Compound & Space group & Theory & Remark & Formation enthalpy [eV/atom] \\
\hline
Ca2LaInSe2S2 & P2/m & MACE-MPA-0+D3(BJ) (machine-learned potential) & - & -1.75 \\
benitoite-type BaSi4O9 & - & r²SCAN & - & -3.10 \\
SnPtS2Se2 & C2/m & rev-vdW-DF2 & - & -0.44 \\
LaYBC2 & I4mm & BEEF-vdW & doubtful: it includes the strain energy of another functional's geometry & -0.41 \\
Ti3Cu2 & I4/mmm & BEEF-vdW & doubtful: it includes the strain energy of another functional's geometry & -0.06 \\
Ru4Sb3AsS4 & P1 & PBEsol & - & -0.49 \\
Sc4Cu4Al4In3Sn & Immm & PBEsol & - & -0.33 \\
Na2Te2AsPO10 & P1 & r2SCAN-L & doubtful: it includes the strain energy of another functional's geometry & -1.61 \\
Mn6Al2GaB6 & C2/m & r²SCAN & doubtful: it includes the strain energy of another functional's geometry & -0.29 \\
TiRu3RhAl3 & P4mm & PBEsol & - & -0.77 \\
CsLiCd3O4 & Cm & TM & doubtful: it includes the strain energy of another functional's geometry & -1.26 \\
Au4Ag7Sb & C2/m & HSE06 & doubtful: it includes the strain energy of another functional's geometry & -0.04 \\